DFT results

## alpha-aluminium oxide (R-3c), defect pair of zinc on the aluminum site and nitrogen on the oxygen site, charge 0, spin 1, about C1 symmetry, nucleus: O with 3 Al at 1.83 to 1.93 Å and 1 Zn at 2.14 Å, 2.68 Å from the atom with the most spin
HSE06 hybrid DFT results
smallest-magnitude principal value of the ¹⁷O hyperfine tensor: -2.30 MHz
intermediate-magnitude principal value of the ¹⁷O hyperfine tensor: -2.89 MHz
largest-magnitude principal value of the ¹⁷O hyperfine tensor: -21.2 MHz
core-polarization contribution to the ¹⁷O isotropic hyperfine coupling constant: 5.05 MHz

## monoclinic ZrO2 (P21/c), La on Zr's site next to Si on Zr's site, charge 0, spin 1/2, about C1 symmetry, nucleus: O with 1 Si at 1.69 Å, 1 Zr at 2.20 Å and 1 La at 2.55 Å, 2.13 Å from the atom with the most spin
HSE06 hybrid DFT results
remark: a lower, rearranged state exists
smallest-magnitude principal value of the ¹⁷O hyperfine tensor: -37.2 MHz
intermediate-magnitude principal value of the ¹⁷O hyperfine tensor: -37.8 MHz
largest-magnitude principal value of the ¹⁷O hyperfine tensor: -164 MHz
core-polarization contribution to the ¹⁷O isotropic hyperfine coupling constant: 35.3 MHz

## HfO2 (Pca21), Y on Hf's site next to a vacancy of O, charge +2, spin 1/2, on the O site with 3 Hf at a mean 2.10 Å, about C1 symmetry, nucleus: O with 3 Hf at 2.11 to 2.17 Å and 1 Y at 2.82 Å, 2.63 Å from the atom with the most spin
HSE06 hybrid DFT results
remark: the electron may be partly the host's own
smallest-magnitude principal value of the ¹⁷O hyperfine tensor: -2.37 MHz
intermediate-magnitude principal value of the ¹⁷O hyperfine tensor: -2.55 MHz
largest-magnitude principal value of the ¹⁷O hyperfine tensor: -19.2 MHz
core-polarization contribution to the ¹⁷O isotropic hyperfine coupling constant: 4.52 MHz

## hafnium zirconate (Pc), defect pair of tantalum on the hafnium site and aluminum on the zirconium site, polar orthorhombic phase, Hf and Zr in alternate (001) planes, charge -1, spin 1/2, about C1 symmetry, nucleus: O with 2 Zr at 2.10 to 2.22 Å, 1 Ta at 2.16 Å and 1 Hf at 2.25 Å, 2.16 Å from the atom with the most spin
HSE06 hybrid DFT results
smallest-magnitude principal value of the ¹⁷O hyperfine tensor: 4.04 MHz
intermediate-magnitude principal value of the ¹⁷O hyperfine tensor: 5.87 MHz
largest-magnitude principal value of the ¹⁷O hyperfine tensor: -8.85 MHz
core-polarization contribution to the ¹⁷O isotropic hyperfine coupling constant: 2.13 MHz

## wurtzite zinc(II) oxide (P63mc), defect pair of magnesium on the zinc site and lithium on the zinc site, charge 0, spin 1/2, about Cs symmetry, nucleus: O with 1 Li at 1.89 Å, 1 Mg at 1.93 Å and 2 Zn at 1.94 Å, 3.36 Å from the atom with the most spin
HSE06 hybrid DFT results
smallest-magnitude principal value of the ¹⁷O hyperfine tensor: 1.20 MHz
intermediate-magnitude principal value of the ¹⁷O hyperfine tensor: 1.25 MHz
largest-magnitude principal value of the ¹⁷O hyperfine tensor: -8.66 MHz
core-polarization contribution to the ¹⁷O isotropic hyperfine coupling constant: 2.69 MHz

## periclase (magnesia), defect pair of titanium on the magnesium site and boron on the magnesium site, charge -1, spin 1, about Cs symmetry, nucleus: O with 4 Mg at 1.89 to 2.09 Å and 1 Ti at 2.08 Å, 2.08 Å from the atom with the most spin
HSE06 hybrid DFT results
smallest-magnitude principal value of the ¹⁷O hyperfine tensor: 8.80 MHz
intermediate-magnitude principal value of the ¹⁷O hyperfine tensor: 11.3 MHz
largest-magnitude principal value of the ¹⁷O hyperfine tensor: 14.3 MHz
core-polarization contribution to the ¹⁷O isotropic hyperfine coupling constant: -1.13 MHz